Calculations on Si on Zn's site next to a vacancy of Zn in wurtzite ZnO (space group P63mc) (charge 0, C1 symmetry, local vibrational mode: the 3rd highest of 5 found about its light atoms) with r2SCAN (remark: its lab check passed, but had no case like this; further local modes may be missing) yield a harmonic frequency ω of 806 cm⁻¹ and a wavenumber ν̃ in the harmonic approximation (Si-30 replacing Si-28 on the defect's Si site) of 794 cm⁻¹.

With rev-vdW-DF2, we obtain for the band of the rock of NH2 bonded to Hf and N (mixed with the twist of NH2 bonded to Hf and N; one mode per cell) at the reacting site after the step N-HfCl3* + N2H4 → N-HfCl2(NHNH2)* + HCl (earlier: HfCl4 binds at N-H and loses Cl as HCl) on β-Si3N4(0001) with 6.0 NH2 and 6.0 NH per nm² (1.5 nm² cell) (remark: such values missed their lab check in r2SCAN+rVV10; the product may have lower forms; less sure, as it couples to atoms that were held) a harmonic frequency ω of 564 cm⁻¹.

Calculations on the band of the Si-C stretch of CH2 bonded to C and Si (one mode per cell) at the reacting site after the step O-H* + Si(nPr)Cl3 → O-Si(nPr)Cl2* + HCl on hydroxylated monoclinic HfO2(-111), with 2.3 terminal OH and 2.3 bridging OH per nm² (1.3 nm² cell) with PBEsol (remark: such values missed their lab check in r2SCAN+rVV10; the product may have lower forms) yield a harmonic frequency ω of 709 cm⁻¹.

Calculations on the band of the Si-O stretch of OH bonded to Si (mixed with the bend of OH bonded to Si; motion of the slab's own bonds; 6 modes per cell) at the reacting site after the step O-SiMe3* + [AlMe2(OiPr)]2 → O-Al2Me3(OiPr)2* + SiMe4 (earlier: SiMe3(NMe2) binds at O-H and loses NMe2 as HNMe2) on (101)-oriented alpha-cristobalite SiO2 with 4.9 Q3 Si-OH surface sites per nm² (lateral cell size 1.6 nm²) with rev-vdW-DF2 (remark: such values missed their lab check in r2SCAN+rVV10; the product may have lower forms) yield an intensity-weighted mean harmonic frequency of 894 cm⁻¹.

With PBEsol, we obtain for the band of the Si-H stretch of SiH bonded to four Mo (one mode per cell) at the reacting site after the step SiH3* → SiH2* + H* (earlier: SiH4 dissociates at its bond to H) on uncovered (110) face of molybdenum (lateral cell size 1.1 nm²) (remark: such values missed their lab check in r2SCAN+rVV10; the product may have lower forms) a harmonic frequency ω of 2118 cm⁻¹.

Calculations on the band of the As-H stretch of AsH2 bonded to Si (the lower in wavenumber of 2 such; one mode per cell) at the reacting site after the step AsH3(g) → AsH2* + H* (at the two atoms of one dimer (bare Si and bare Sn)) on clean, 2×1-reconstructed (001) face of silicon (lateral cell size 2.4 nm²) with r2SCAN+rVV10 (remark: the product may have lower forms) yield a harmonic frequency ω of 2075 cm⁻¹, an anharmonic frequency (Morse estimate) of 1982 cm⁻¹ and a harmonic vibrational frequency upon H-to-D isotopic substitution of 1478 cm⁻¹.

With RPBE at r2SCAN's lattice, we obtain for an aluminum-on-yttrium substitution neighboring a hafnium-on-yttrium substitution (AlY–HfY) in bixbyite Y2O3 (charge -1, C1 symmetry, local vibrational mode: the 2nd highest of 2 found about its light atoms, mainly a stretch of O-Al) (remark: its lab check passed, but had no case like this) a harmonic frequency ω of 645 cm⁻¹.

With r2SCAN+rVV10, we obtain for a gain peak (mostly the O-H stretch of hydrogen-bonded OH bonded to two Zr; the lower in wavenumber of 2 such) in the infrared difference spectrum (after less before, reacting groups only, field normal to the surface, 20 cm-1 line width) of the step O-H* + SiMe3(NMe2) → O-SiMe3* + HNMe2 on hydroxylated (001)-oriented monoclinic ZrO2 surface with 7.5 × 10¹⁴ bridging OH/cm² (lateral cell size 1.1 nm²) (remark: such values missed their lab check in r2SCAN+rVV10; the product may have lower forms) a harmonic frequency ω of 3373 cm⁻¹.

Calculations on the band of the bend of OH bonded to Ga and In (the higher in wavenumber of 2 such; one mode per cell) at the reacting site before the step O-ZrCl3* + H2O → O-ZrCl2(OH)* + HCl (earlier: ZrCl4 binds at O-H and loses Cl as HCl) on a-InGaZnO4 (6.9 OH/nm²) (lateral cell size 1.2 nm²) with rev-vdW-DF2 (remark: such values missed their lab check in r2SCAN+rVV10; one small patch, and a learned potential made the glass; other bonds also changed, which the equation doesn't show) yield a harmonic frequency ω of 1077 cm⁻¹.

Calculations on aluminum at a substitutional site neighboring the fluorine interstitial (Al_Ge–F_i) in diamond-cubic Ge (space group Fd-3m, No. 227) (at the measured lattice, charge 0, C1 but nearly Cs symmetry, local vibrational mode: the highest of 4, shared by the defect's Al and F) with PBEsol (remark: the cell may be too small) yield a harmonic mode frequency ω (64-site supercell, Brillouin zone sampled at one point) of 595 cm⁻¹.

Calculations on B on Ga's site in wurtzite GaN (space group P63mc) (charge +1, C3v symmetry, local vibrational mode: the 5th highest of 6, in a phonon gap) with r2SCAN (remark: its lab check passed, but had no case like this) yield a harmonic frequency ω of 418 cm⁻¹ and a harmonic vibrational frequency with the defect's ¹¹B replaced by ¹⁰B of 424 cm⁻¹.

With r2SCAN+rVV10, we obtain for a gain peak (mostly the C-H stretch of CH2 bonded to C and three Ru) in the infrared difference spectrum (after less before, reacting groups only, field normal to the surface, 20 cm-1 line width) of the step ZnEt* → Zn* + Et* (earlier: ZnEt2 dissociates at its bond to Et) on uncovered (0001) face of ruthenium (lateral cell size 1.0 nm²) (remark: such values missed their lab check in r2SCAN+rVV10; the product may have lower forms) a harmonic frequency ω of 2390 cm⁻¹.